First-principles data

With r2SCAN, we obtain for monoclinic K2Mg(NH2)4 [No. 14] an effective hole mass parallel to b of 3.5 m_0.
With r2SCAN, we obtain for monoclinic Ca4Ga2Sn5 [No. 10] a (ρλ)_max (worst transport axis) of 35.5 ×10⁻¹⁶ Ω m².
Calculations on tetragonal SrPtGa3 [No. 107] with r2SCAN yield a density of states at the Fermi level with spin-orbit coupling of 0.40 per eV per atom.
With r2SCAN, we obtain for tetragonal CaHfZn2 [No. 123] an E_form of -0.2 eV atom⁻¹.